First-principles data

Calculations on Br1 Hf2 I1 N2 [#25] with PBEsol yield a calculated smallest direct gap of 1.781 eV.
In experiments on unstrained BaNb2O6 (orthorhombic), the density is 5.44 g/cm³ (298 K). With r2SCAN, we obtain for BaNb2O6 [Pmma] (+1.6% biaxial strain in the (010) plane) a lattice constant a of 10.67 Å, a lattice constant b of 3.909 Å, a lattice constant c of 6.258 Å, a density of 5.330 g/cm³, a mean distance to the nearest neighbour of 2.067 Å and a shortest distance from Ba to its first shell of neighbours of 2.821 Å.
With HSEsol, we obtain for Ba1 Cu2 Mg1 P2 [#164] (+3% equibiaxial strain in (10$\bar{1}$0)) a calculated band gap of 0.00 eV.
Calculations on Ba2MnTaO6 [Fm-3m] with r2SCAN yield a density of 7.559 g/cm³, a mean distance to the nearest neighbour of 2.179 Å, a lattice constant a of 8.108 Å and a mean distance from the Mn site to its 6 nearest neighbours of 2.054 Å.
Calculations on Co1 Si1 Ti1 [#189] (-4.5% equibiaxial strain in (10$\bar{1}$0)) with r2SCAN yield a density of states within about 0.2 eV of the Fermi level of 0.735 states/eV per atom, an energy relative to the unstrained cell of 66.64 meV/atom and a mean in-plane stress, positive in tension of -18.91 GPa.
With LDA, we obtain for C$_{18}$H$_{10}$Cl$_{2}$As$_{2}$ [#14] a mean electron effective mass of 2.57 m_e.
Calculations on As1 Ga3 In2 P4 [#8] (at a pressure of 6 GPa) with PBEsol (remark: doubtful) yield a mean electron effective mass of 0.32 m_e.
Calculations on Al8 As5 P1 Sb2 [#160] (+1% equibiaxial strain in (11$\bar{2}$0)) with GFN1-xTB (tight binding) yield a volume of 22.7 Å³/atom.
Calculations on Cr3 Hf2 N6 Nb1 [#156] (at a pressure of 10 GPa) with r2SCAN yield a calculated band gap of 0.00 eV.
With evGW@r2SCAN, we obtain for Hf1 S4 Sn1 [#115] a calculated smallest direct gap of 2.408 eV.
Calculations on Cd1 I6 K2 Sn1 [#146] with PBEsol yield a volume of 41.0 Å³/atom.
Calculations on CF$_{4}$ (tetrafluoromethane) [#36] (at a pressure of 2 GPa) with HSE06+D3 yield a mean electron effective mass of 0.65 m_e.
Calculations on Pd3Au3In2 [Pmmm] (-1.5% uniaxial strain along [001]) with r2SCAN yield an energy relative to the unstrained cell of 0.768 meV/atom and a uniaxial stress, positive in tension of -0.804 GPa.
With r2SCAN, we obtain for Mg1 Ni4 Zr1 [#216] a bulk modulus of 166 GPa.
With PBEsol, we obtain for Bi1 Gd2 O2 [#139] (shear strain of +3% between the [100] and [001] directions) a net magnetic moment of 2.79 μB/atom.
Calculations on Cd1 Cl6 Cs1 Ga1 [#149] with PBEsol+D3(BJ) yield a volume of 30.0 Å³/atom.